tetragonal Na$_{2}$Fe$_{2}$OTe$_{2}$ in I4/mmm / DFT (r2SCAN) / lowest optical phonon at the zone centre (negative if imaginary) 78.18 cm⁻¹
tetragonal cadmium mercury telluride CdHg$_{3}$Te$_{4}$ in I-42m / DFT (r2SCAN) / lowest optical phonon at the zone centre (negative if imaginary) 18.06 cm⁻¹
Mg8SeSTe6 in Pm, ε_[010] = -1%, uniaxial / DFT-PBEsol / lowest optical phonon at the zone centre (negative if imaginary) 37.21 cm⁻¹
tetragonal Cu-Sn compound Cu$_{3}$Sn in I4/mmm / hybrid DFT (HSE06) / lowest optical phonon at the zone centre (negative if imaginary) 94.86 cm⁻¹